Calculated properties

Crystal; Space group; Method; Calculated band gap [eV]
rhombohedral GaYTe₂; R3̄m; r2SCAN+rVV10; 0.0